When the (10-10) surface of CmCl3 (P63/m, #176) (12.7 Å film) is calculated with hybrid DFT (HSE06), the ionization energy is 8.48 eV.

We ran DFT (r2SCAN) on the (110) surface of MgNbOsGa (F-43m, #216) (6.6 Å film) and found that its surface energy is 1.98 J/m2.

When the (001) surface of BaRhIn2 (Cmcm) (16.0 Å film) is calculated with DFT (r2SCAN), the surface energy is 0.85 J/m2.

We ran DFT (r2SCAN) on MnTe (F-43m) and found that its net moment is 2.50 μB/atom.

When Pt substituting for Pd (9-fold site) in Pd3Te2 (Cmcm) (5.56% Pt) is calculated with DFT (r2SCAN), the lattice constant a is 3.901 Å, the lattice constant b is 12.79 Å, the lattice constant c is 7.954 Å, the mean distance from the doped site to its 9 nearest neighbours is 2.855 Å and the change in volume per atom is 0.086 %.

When the (11-20) surface of SrAuAs (P63/mmc, #194) (4.5 Å film) is calculated with PET-MAD-S 1.6 (machine-learned potential), the surface energy is 0.79 J/m2.

We ran DFT-PBEsol on IrPtGe2 (P21/m, #11) and found that its volume is 15.8 Å³/atom.

We ran DFT-PBEsol on the (100) surface of VCo4Ga3 (I4/mmm, #139) (6.0 Å film) and found that its density of states within about 0.2 eV of the Fermi level is 0.702 states/eV per atom and its largest spin moment on one atom is 0.000 μB.

We ran BEEF-vdW on rutile ruthenia and found that its density of states within about 0.4 eV of the Fermi level is 0.705 states/eV per atom.

We ran DFT (r2SCAN) on a thin film exposing the (010) face of Sc6Au5Ag (about 7 Å thick ({110} on the underlying cubic axes), with Pd for the outermost Au) and found that its work function is 3.45 eV.

When a Pt_Mo center in scheelite-type barium molybdate(VI) (1 in 4) is calculated with hybrid DFT (HSE06), the computed widest gap near the Fermi level is 2.746 eV and the computed gap between filled and empty levels is 2.746 eV. Experiment gives undoped BaMoO4 (scheelite, I41/a) an optical gap of 4.3 eV (powder, solid-state synthesis at 900 C, crystallite size 154 nm, UV-Vis absorption).

We ran hybrid DFT (HSE06) on the (110) surface of Rb3RhH6 (Fm-3m, #225) (12.2 Å film) and found that its distance between the film's outermost nuclei is 11.25 Å and its shortest distance between two atoms is 1.632 Å.

We ran DFT (r2SCAN) on a V_Y[0] center in YCoGe (P4/nmm, #129) (24-atom cell) and found that its density of states within about 0.4 eV of the Fermi level is 0.731 states/eV per atom.

When a V_Te[0] center (site 1 of 3) in ordered W0.5Mo0.5S1.25Te0.75 (P3m1, #156) (48-atom cell) is calculated with rVV10, the net spin moment of the cell is 0.088 μB and the largest spin moment on one atom is 0.021 μB.

We ran rev-vdW-DF2 on the (100) surface of Ba2Ca2SbBiS (I4mm, #107) (10.4 Å film) and found that its electron affinity is 2.27 eV.

We ran vdW-DF-C09 on a Bi_Se center (site 5 of 5) in ordered Hf0.8Zr0.2SSe (Cm, #8) (1 in 10) (remark: doubtful: it includes the strain energy of another functional's geometry) and found that its substitution energy is 2.65 eV.

When Re substituting for Mn (site 1 of 2) in ZnMnSiO5 (P-1) (1 in 4) is calculated with hybrid DFT (HSE06) (remark: not the ground state; doubtful), the computed widest gap near the Fermi level is 0.820 eV.

When the (010) surface of ordered Cd0.75Hg0.25S0.75Se0.25 (Cm, #8) (4.2 Å film) is calculated with hybrid DFT (HSE06), the ionization energy is 6.52 eV.

We ran r²SCAN+D4 on Bi substituting for Te in Mg2Cd2Se3Te (R3m) (1 in 4) (remark: doubtful: the moment doesn't fit the electron count, so bands are partly filled on this k-mesh) and found that its net spin moment of the cell is 0.778 μB and its largest spin moment on one atom is 0.236 μB.

When Hf2ZrSn2Se10 (P-1) is calculated with DFT (LDA), the density of states within about 0.4 eV of the Fermi level is 0.319 states/eV per atom.

We ran DFT (r2SCAN) on a Mn_Ir center in LaTa2Ir2 (I4/mmm, #139) (1 in 10) and found that its density of states within about 0.4 eV of the Fermi level is 0.601 states/eV per atom.

We ran hybrid DFT (HSE06) on Ge substituting for Si in HfWSi (Pnma) (1 in 8) and found that its substitution energy is 0.53 eV.

When an O_F center in Hg3S2F2 (I213, #199) (25% O) is calculated with r²SCAN+D4, the net spin moment of the cell is 1 μB and the largest spin moment on one atom is 0.629 μB.

When a V_S[0] center in Hf2TiSSe5 (P3m1, #156) (36-atom cell, from the pure elements) is calculated with vdW-DF-cx (remark: doubtful: it includes the strain energy of another functional's geometry), the defect formation energy is 4.70 eV.

We ran DFT (LDA) on an I_Se center (site 2 of 3) in monoclinic diarsenic triselenide (P21/c, #14) (1 in 24) and found that its net spin moment of the cell is 1 μB and its largest spin moment on one atom is 0.515 μB.

When Li2TlCl3 (Immm) is calculated with vdW-DF-C09 (remark: without LO-TO splitting), the top optical phonon is 367 cm-1.

When W2Cu3Pt9Ni2 (Fmm2, #42) is calculated with EAM (force field), the bulk modulus is 213 GPa.

We ran PET-OMAD-S (machine-learned potential) on LaScZn2 (P4/mmm, #123) and found that its volume is 21.1 Å³/atom.

We ran DFT (r2SCAN) on a V_U[0] center in Ba2UCoS6 (Fm-3m, #225) (40-atom cell) and found that its density of states within about 0.4 eV of the Fermi level is 0.502 states/eV per atom, its spin polarisation near the Fermi level is -10.47 %, its net spin moment of the cell is 1.204 μB and its largest spin moment on one atom is 0.097 μB.

We ran DFT-PBEsol on the (100) surface of Rb2TiF5 (Immm, #71) (10.0 Å film) and found that its largest spin moment on one atom is 0.815 μB.

When Ca substituting for Ti (3-fold site) in Ti4AlN3 (P63/mmc) (12.5% Ca) is calculated with hybrid DFT (HSE06), the computed gap between filled and empty levels is 0.000 eV.

We ran hybrid DFT (HSE06) on the (100) surface of LaOsGe3 (I4mm, #107) (17.7 Å film) and found that its density of states within about 0.2 eV of the Fermi level is 0.315 states/eV per atom.